Computed values

NbPt4 [No. 87]
functional: PET-OMat-S (machine-learned potential)
lowest zone-center optical phonon frequency (negative if imaginary): 99.33 cm^-1

CsRbH2 [No. 160]
functional: PBEsol+D4
lowest zone-center optical phonon frequency (negative if imaginary): 45.78 cm^-1
mean high-frequency relative permittivity: 3.258
orientationally averaged refractive index in the long-wavelength limit: 1.805
birefringence Δn (ne − no): 0.037

Rh2Al2Sn [No. 164]
functional: PET-OMat-S (machine-learned potential)
lowest zone-center optical phonon frequency (negative if imaginary): 106.6 cm^-1

In2AlP2As [No. 119], +1.6% biaxial strain in the (001) plane, other dimensions held
functional: PBEsol
lowest zone-center optical phonon frequency (negative if imaginary): 59.92 cm^-1